DFT results

r²SCAN+rVV10 gives Tl2Ta3S6 (space group R32) a density of 8.08 g/cm³, an energy above competing phases of -13 meV/atom, a cohesive energy of 5.50 eV/atom and a states at Fermi level of 0.24 per eV per atom.
PBEsol predicts that BaAuSi (space group P-6m2) has a density of 7.64 g/cm³ and a states at Fermi level of 0.71 per eV per atom.
r2SCAN gives Y3InN (space group #221) a density of 5.91 g/cm³, an energy above competing phases of -98 meV/atom and a states at Fermi level of 0.40 per eV per atom.
r2SCAN predicts that Ti2InH2 (space group I4/mmm) has a density of 6.01 g/cm³, an energy above competing phases of 11 meV/atom, a cohesive energy of 3.71 eV/atom and a states at Fermi level of 0.59 per eV per atom.
r²SCAN+rVV10 predicts that NaAlTe2 (space group #119) has a density of 4.21 g/cm³ and a cohesive energy of 3.20 eV/atom.
r²SCAN+rVV10 predicts that Ba4Sb2O (space group #107) has a density of 5.33 g/cm³, an energy above competing phases of -66 meV/atom and a cohesive energy of 4.29 eV/atom.
r2SCAN gives monoclinic strontium zinc tungstate a density of 6.92 g/cm³, an energy above competing phases of -12 meV/atom and a cohesive energy of 5.72 eV/atom.
r2SCAN predicts that Ac2MgZrO6 (space group #14) has a density of 7.99 g/cm³, an energy above competing phases of -25 meV/atom and a cohesive energy of 6.74 eV/atom.
r²SCAN+rVV10 predicts that RbAsH2 (space group Amm2) has a density of 3.24 g/cm³ and a cohesive energy of 2.44 eV/atom.
r2SCAN gives CaLu3Pd4 (space group #229) a density of 10.20 g/cm³, an energy above competing phases of 30 meV/atom, a cohesive energy of 4.80 eV/atom and a states at Fermi level of 0.49 per eV per atom.
r²SCAN+rVV10 gives Cs2TlBiF6 (space group #87) a density of 5.89 g/cm³ and a cohesive energy of 3.83 eV/atom.
PBEsol predicts that La2NiIrSi2 (space group #44) has a density of 7.93 g/cm³ and a states at Fermi level of 0.73 per eV per atom.